Calculated properties

| compound | case | functional | remark | result |
|---|---|---|---|---|
| Cl-dosed clean Cu(111), 9.1 Cl atoms/nm² | one impact of a neutral 35 eV Ar atom, normally incident, aimed 0.84 Å from Cl at height 1.6 Å and 0.17 Å from Cu at depth 0.4 Å, substrate temperature 0 K, depths relative to the highest substrate atom, negative above it | r2SCAN molecular dynamics | one trajectory, not a mean | kinetic energy of the substrate at t = 38.1 fs 9.76 eV; kinetic energy of the substrate at t = 56.4 fs 14.93 eV; kinetic energy of the substrate at t = 94.1 fs 13.59 eV; kinetic energy of the substrate at t = 138 fs 10.96 eV; kinetic energy of the substrate at t = 166.2 fs 11.35 eV; kinetic energy of the substrate at t = 207.9 fs 12.20 eV |
| rearranged form of amorphous Si3N4 with NH2 and NH | one impact of a neutral 5 eV Cl atom, incident along the normal, aimed at a point 0.1 Å from the highest Si atom, on a line that passes 0.60 Å from H 0.7 Å above the top and 0.66 Å from N at the top, slab at 0 K, depths below the host's highest atom, negative above it | r2SCAN molecular dynamics | the total energy wasn't well conserved; one trajectory, not a mean; a learned potential made the glass | kinetic energy of the substrate at t = 1.3 fs 0.00 eV; kinetic energy of the substrate at t = 13.3 fs 0.05 eV; kinetic energy of the substrate at t = 25.3 fs 0.08 eV; kinetic energy of the substrate at t = 39.2 fs 1.80 eV; kinetic energy of the substrate at t = 58.4 fs 2.10 eV; kinetic energy of the substrate at t = 80.2 fs 1.55 eV |
| amorphous Al$_2$O$_3$ bearing F, in a rearranged configuration | one impact of a neutral 25 eV Ar atom, normal incidence, aimed 0.1 Å from the highest Al atom, on a line passing 0.84 Å from an F 1.3 Å above the top and 0.10 Å from an Al at the top, slab at 0 K, depths below the host's highest atom, negative above it | r2SCAN molecular dynamics | one trajectory, not a mean; a learned potential made the glass | kinetic energy of the substrate at t = 63.4 fs 10.72 eV; kinetic energy of the substrate at t = 91.9 fs 9.73 eV; kinetic energy of the substrate at t = 120.9 fs 9.21 eV; kinetic energy of the substrate at t = 146 fs 8.78 eV; kinetic energy of the substrate at t = 173.7 fs 8.95 eV; kinetic energy of the substrate at t = 215.4 fs 9.01 eV |
| bare a-InGaZnO$_4$ | one impact of a neutral 25 eV Ar atom, polar angle 0°, aim offset 0.1 Å from the middle of the largest open gap between the top atoms, incoming line 1.13 Å from O (1.8 Å below top) and 1.83 Å from Zn (2.4 Å below top), 0 K substrate, depths below the host's highest atom, negative above it | r2SCAN molecular dynamics | the total energy wasn't well conserved; one trajectory, not a mean; a learned potential made the glass | kinetic energy of the substrate at t = 393.3 fs 7.01 eV; kinetic energy of the substrate at t = 435.3 fs 6.38 eV |
| fluorinated monoclinic HfO2(-111), with 18.3 F per nm², after adding 6.1 HF per nm² | one impact of a neutral 50 eV Ar atom, incident at 90° to the surface plane, undeflected path 1.12 Å from H and 0.58 Å from O, respectively 2.2 and 2.9 Å beneath the highest host atom, depth positive below that atom, target temperature 0 K | r2SCAN molecular dynamics | the total energy wasn't well conserved; one trajectory, not a mean | kinetic energy of the substrate at t = 26 fs 0.02 eV; kinetic energy of the substrate at t = 30.2 fs 0.35 eV; kinetic energy of the substrate at t = 44.6 fs 27.42 eV; kinetic energy of the substrate at t = 51.6 fs 23.02 eV; kinetic energy of the substrate at t = 109.9 fs 19.32 eV; kinetic energy of the substrate at t = 220.5 fs 17.16 eV |
| Si(100)-(2×1), with one Cl on each dimer atom | one impact of a neutral 5 eV Cl atom, incident along the normal, on a line that passes 1.91 Å from Si 1.2 Å below the top and 0.14 Å from Si 2.5 Å below the top, slab at 0 K, depths below the host's highest atom, negative above it | r2SCAN molecular dynamics | one trajectory, not a mean | kinetic energy of the substrate at t = 299.7 fs 2.00 eV |
| GaN(0001), with three Cl for every four top Ga atoms | one impact of a neutral 15 eV Ar atom, incident along the normal, aimed at a point 0.1 Å from the highest Ga atom, on a line that passes 1.78 Å from Cl 1.8 Å above the top and 1.85 Å from Cl 1.8 Å above the top, slab at 0 K, depths below the host's highest atom, negative above it | r2SCAN molecular dynamics | one trajectory, not a mean | kinetic energy of the substrate at t = 386.5 fs 4.93 eV |
| O/Mo(110) (2×1), θ = 0.5 ML, threefold-hollow adsorption | one impact of a neutral 25 eV Ar atom, normal incidence (polar angle 0°), impact parameter 0.1 Å to the highest atom (O), 0.10 Å to O 1.1 Å above the top and 1.65 Å to Mo at the top, slab temperature 0 K, depths below the host's topmost atom, negative above | r2SCAN molecular dynamics | one trajectory, not a mean | kinetic energy of the substrate at t = 1.2 fs 0.00 eV; kinetic energy of the substrate at t = 7.1 fs 0.00 eV; kinetic energy of the substrate at t = 13.1 fs 0.06 eV; kinetic energy of the substrate at t = 19.6 fs 1.94 eV; kinetic energy of the substrate at t = 24.6 fs 6.73 eV; kinetic energy of the substrate at t = 32.8 fs 15.99 eV |
| α-quartz SiO$_2$(0001), 9.7 geminal silanols/nm², after OH → Cl exchange of 9.7 per nm² | one impact of a neutral 50 eV Ar atom, normal incidence, aimed 0.1 Å from the highest Si atom, on a line passing 1.31 Å from an Cl 1.5 Å above the top and 0.10 Å from an Si at the top, slab at 0 K, depths below the host's highest atom, negative above it | r2SCAN molecular dynamics | one trajectory, not a mean | kinetic energy of the substrate at t = 28.1 fs 15.68 eV; kinetic energy of the substrate at t = 30.6 fs 19.20 eV; kinetic energy of the substrate at t = 51.4 fs 21.43 eV; kinetic energy of the substrate at t = 96.8 fs 19.16 eV; kinetic energy of the substrate at t = 119.3 fs 19.60 eV; kinetic energy of the substrate at t = 166.5 fs 19.08 eV |
| clean (100)-oriented aluminum surface | one impact of a neutral 25 eV Ar atom, 0° off normal, aimed 0.1 Å from the uppermost Al, initial line of flight 0.10 Å from top Al and 1.90 Å from Al at depth 2.1 Å, T$_{sub}$ = 0 K, depth w.r.t. the uppermost host atom (+ below, − above) | r2SCAN molecular dynamics | one trajectory, not a mean | kinetic energy of the substrate at t = 1.2 fs 0.00 eV; kinetic energy of the substrate at t = 7.1 fs 0.00 eV; kinetic energy of the substrate at t = 13 fs 0.00 eV; kinetic energy of the substrate at t = 19.1 fs 0.07 eV; kinetic energy of the substrate at t = 26 fs 5.34 eV; kinetic energy of the substrate at t = 27.5 fs 9.21 eV |
| single-layer MoS$_2$ | one impact of a neutral 25 eV F atom, θ = 0°, impact point 0.1 Å from the topmost Mo, trajectory 1.77 Å and 1.80 Å from two uppermost S atoms, T = 0 K, depth measured downward from the host's top atom, negative above it | r2SCAN molecular dynamics | one trajectory, not a mean | kinetic energy of the substrate at t = 108.8 fs 7.62 eV; kinetic energy of the substrate at t = 653.6 fs 5.98 eV |
| bare TiN(100) | one impact of a neutral 50 eV Ar atom, incident along the normal, aimed at a point 0.1 Å from the highest Ti atom, on a line that passes 0.10 Å from Ti 0.2 Å below the top and 0.10 Å from N 2.2 Å below the top, slab at 0 K, depths below the host's highest atom, negative above it | r2SCAN molecular dynamics | one trajectory, not a mean | kinetic energy of the substrate at t = 147 fs 10.12 eV; kinetic energy of the substrate at t = 353 fs 8.74 eV |